Computed values

PBEsol+DMFT gives tetragonal In₂Ni₄Au₂BC in I4/mmm, tetragonal a highest long-lived on-site d-electron moment in the paramagnetic (PM) phase of 0.059 μ_B, a largest instantaneous d-shell magnetic moment of 1.008 μ_B and a quasiparticle mass enhancement 1/Z of 1.233.
PBEsol+DMFT gives trigonal RuZrI₆ in P31m, trigonal a highest long-lived on-site d-electron moment in the paramagnetic (PM) phase of 0.000 μ_B and a largest instantaneous d-shell magnetic moment of 1.236 μ_B.
PBEsol+DMFT predicts that tetragonal CuAu₂Fe in P4/mmm, tetragonal has a highest long-lived on-site d-electron moment in the paramagnetic (PM) phase of 2.677 μ_B and a largest instantaneous d-shell magnetic moment of 2.802 μ_B.
PBEsol+DMFT gives hexagonal GaNiTa in P6̄2m, hexagonal a highest long-lived on-site d-electron moment in the paramagnetic (PM) phase of 0.057 μ_B, a largest instantaneous d-shell magnetic moment of 1.052 μ_B and a quasiparticle mass enhancement 1/Z of 1.119.
PBEsol+DMFT predicts that L10 PdNi has a highest long-lived on-site d-electron moment in the paramagnetic (PM) phase of 0.656 μ_B, a largest instantaneous d-shell magnetic moment of 1.058 μ_B and a quasiparticle mass enhancement 1/Z of 2.687.
PBEsol+DMFT predicts that tetragonal RhFeBaP₂ in I4̄m2, tetragonal (+1% [001] uniaxial strain, lateral dimensions fixed) has a highest long-lived on-site d-electron moment in the paramagnetic (PM) phase of 0.206 μ_B, a largest instantaneous d-shell magnetic moment of 1.755 μ_B and a quasiparticle mass enhancement 1/Z of 1.214.
PBEsol+DMFT predicts that monoclinic TiHfGeSi₃ in C2, monoclinic has a highest long-lived on-site d-electron moment in the paramagnetic (PM) phase of 0.067 μ_B, a largest instantaneous d-shell magnetic moment of 1.621 μ_B and a quasiparticle mass enhancement 1/Z of 1.059.
PBEsol+DMFT predicts that monoclinic Pb₂VBr₆ in C2/m, monoclinic (fixed VPb₂I₆ cell) has a highest long-lived on-site d-electron moment in the paramagnetic (PM) phase of 2.993 μ_B and a largest instantaneous d-shell magnetic moment of 3.061 μ_B.